First-principles data

Q: What does PBEsol+DMFT give for tetragonal LaCr2Si2 in No. 139 (-0.8% uniaxial strain along [110])?
A: The largest lasting moment of a d shell in the paramagnet is 2.281 μB and the largest instantaneous moment of a d shell is 2.934 μB.

Task: estimate the PBEsol+DMFT result for tetragonal NbW4 in No. 87.
Answer: largest lasting moment of a d shell in the paramagnet 0.052 μB, largest instantaneous moment of a d shell 1.698 μB and mass enhancement of the quasiparticles 1.015

Q: What does PBEsol+DMFT give for L12 VPt3 (at 3 GPa)?
A: The largest lasting moment of a d shell in the paramagnet is 1.281 μB, the largest instantaneous moment of a d shell is 2.183 μB and the mass enhancement of the quasiparticles is 2.016.

Q: What does PBEsol+DMFT give for rutile NiF2 in No. 136?
A: The largest lasting moment of a d shell in the paramagnet is 1.933 μB and the largest instantaneous moment of a d shell is 1.950 μB.

Task: estimate the PBEsol+DMFT result for monoclinic Mg3Y4Fe2 in No. 10.
Answer: largest lasting moment of a d shell in the paramagnet 1.207 μB, largest instantaneous moment of a d shell 2.061 μB and mass enhancement of the quasiparticles 2.021

Q: What does PBEsol+DMFT give for BaNiC2O6 in R-3m (remark: not the ground state)?
A: The largest lasting moment of a d shell in the paramagnet is 1.869 μB and the largest instantaneous moment of a d shell is 1.903 μB.

Q: What does PBEsol+DMFT give for L12 Ni3Sn in No. 221?
A: The largest lasting moment of a d shell in the paramagnet is 0.090 μB, the largest instantaneous moment of a d shell is 0.986 μB and the mass enhancement of the quasiparticles is 1.610.

Q: What does PBEsol+DMFT give for tetragonal Ni4FeGa5 in No. 123?
A: The largest lasting moment of a d shell in the paramagnet is 0.363 μB, the largest instantaneous moment of a d shell is 1.719 μB and the mass enhancement of the quasiparticles is 1.322.

Task: estimate the PBEsol+DMFT result for tetragonal Ni3Pt4Cu in No. 123.
Answer: largest lasting moment of a d shell in the paramagnet 0.340 μB, largest instantaneous moment of a d shell 1.062 μB and mass enhancement of the quasiparticles 1.533

Task: estimate the PBEsol+DMFT result for cubic Cs2MnFeC6N6 in No. 225.
Answer: largest lasting moment of a d shell in the paramagnet 4.758 μB and largest instantaneous moment of a d shell 4.783 μB

Task: estimate the PBEsol+DMFT result for tetragonal Fe2NiB in No. 82 (-0.5% uniaxial strain along [001]).
Answer: largest lasting moment of a d shell in the paramagnet 1.610 μB, largest instantaneous moment of a d shell 2.281 μB and mass enhancement of the quasiparticles 2.901

Q: What does PBEsol+DMFT give for tetragonal TaCrIr6 in No. 123?
A: The largest lasting moment of a d shell in the paramagnet is 1.449 μB, the largest instantaneous moment of a d shell is 2.467 μB and the mass enhancement of the quasiparticles is 1.891.

Q: What does PBEsol+DMFT give for orthorhombic CrAs2 in No. 58 (remark: not the ground state)?
A: The largest lasting moment of a d shell in the paramagnet is 2.834 μB and the largest instantaneous moment of a d shell is 3.165 μB.

Q: What does PBEsol+DMFT give for tetragonal PtFe6Ni7 in No. 123 (at 1.5 GPa)?
A: The largest lasting moment of a d shell in the paramagnet is 2.346 μB and the largest instantaneous moment of a d shell is 2.659 μB.

Q: What does PBEsol+DMFT give for cubic RhCo7 in No. 225 (+1.5% biaxial strain in the (001) plane)?
A: The largest lasting moment of a d shell in the paramagnet is 0.849 μB, the largest instantaneous moment of a d shell is 1.646 μB and the mass enhancement of the quasiparticles is 2.191.

Q: What does PBEsol+DMFT give for trigonal PdAuIn2 in No. 164?
A: The largest lasting moment of a d shell in the paramagnet is 0.000 μB, the largest instantaneous moment of a d shell is 0.681 μB and the mass enhancement of the quasiparticles is 1.004.

Q: What does PBEsol+DMFT give for tetragonal Ta2FeSi2 in No. 127?
A: The largest lasting moment of a d shell in the paramagnet is 0.125 μB, the largest instantaneous moment of a d shell is 1.692 μB and the mass enhancement of the quasiparticles is 1.101.

Task: estimate the PBEsol+DMFT result for L12 Fe3Ga.
Answer: largest lasting moment of a d shell in the paramagnet 1.769 μB and largest instantaneous moment of a d shell 2.320 μB

Q: What does PBEsol+DMFT give for tetragonal V3AuN in No. 123 (on the lattice of Mn3AuN)?
A: The largest lasting moment of a d shell in the paramagnet is 0.451 μB, the largest instantaneous moment of a d shell is 1.918 μB and the mass enhancement of the quasiparticles is 1.511.

Q: What does PBEsol+DMFT give for TiO in P-62m?
A: The largest lasting moment of a d shell in the paramagnet is 0.040 μB, the largest instantaneous moment of a d shell is 1.475 μB and the mass enhancement of the quasiparticles is 1.215.

Q: What does PBEsol+DMFT give for rhombohedral Ni3PtCu in No. 160 (at 2.5 GPa)?
A: The largest lasting moment of a d shell in the paramagnet is 0.416 μB, the largest instantaneous moment of a d shell is 1.049 μB and the mass enhancement of the quasiparticles is 2.324.

Q: What does PBEsol+DMFT give for triclinic CoIrSb2O8 in No. 2 (+1.5% biaxial strain in the (010) plane)?
A: The largest lasting moment of a d shell in the paramagnet is 0.201 μB, the largest instantaneous moment of a d shell is 1.297 μB and the mass enhancement of the quasiparticles is 1.085.

Task: estimate the PBEsol+DMFT result for tetragonal BaMn2Pb2 in No. 139 (on the lattice of BaMn2Sn2).
Answer: largest lasting moment of a d shell in the paramagnet 3.571 μB and largest instantaneous moment of a d shell 3.694 μB

Q: What does PBEsol+DMFT give for cubic V6RuPd in No. 200?
A: The largest lasting moment of a d shell in the paramagnet is 0.206 μB, the largest instantaneous moment of a d shell is 1.904 μB and the mass enhancement of the quasiparticles is 1.293.

Q: What does PBEsol+DMFT give for monoclinic Fe2Pt2CuNi2 in No. 12?
A: The largest lasting moment of a d shell in the paramagnet is 2.491 μB and the largest instantaneous moment of a d shell is 2.745 μB.

Task: estimate the PBEsol+DMFT result for tetragonal Ta2NbGa2 in No. 127.
Answer: largest lasting moment of a d shell in the paramagnet 0.059 μB, largest instantaneous moment of a d shell 1.718 μB and mass enhancement of the quasiparticles 1.037

Q: What does PBEsol+DMFT give for SmYCo in Immm (-1% biaxial strain in the (100) plane)?
A: The largest lasting moment of a d shell in the paramagnet is 0.156 μB, the largest instantaneous moment of a d shell is 1.423 μB and the mass enhancement of the quasiparticles is 1.132.

Q: What does PBEsol+DMFT give for tetragonal MnGaGe in No. 129 (+2% biaxial strain in the (001) plane, other dimensions held)?
A: The largest lasting moment of a d shell in the paramagnet is 1.971 μB and the largest instantaneous moment of a d shell is 2.622 μB.

Task: estimate the PBEsol+DMFT result for tetragonal Mn2FeSn in No. 123.
Answer: largest lasting moment of a d shell in the paramagnet 2.627 μB and largest instantaneous moment of a d shell 3.034 μB

Q: What does PBEsol+DMFT give for tetragonal Ag2CoNiAl4 in No. 99?
A: The largest lasting moment of a d shell in the paramagnet is 0.321 μB, the largest instantaneous moment of a d shell is 1.339 μB and the mass enhancement of the quasiparticles is 1.435.

Q: What does PBEsol+DMFT give for tetragonal CrRhPtPd in No. 99 (-3% biaxial strain in the (100) plane)?
A: The largest lasting moment of a d shell in the paramagnet is 0.991 μB, the largest instantaneous moment of a d shell is 2.345 μB and the mass enhancement of the quasiparticles is 1.545.

Q: What does PBEsol+DMFT give for cubic MgMnRh2 in No. 225 (remark: not the ground state)?
A: The largest lasting moment of a d shell in the paramagnet is 3.810 μB and the largest instantaneous moment of a d shell is 3.939 μB.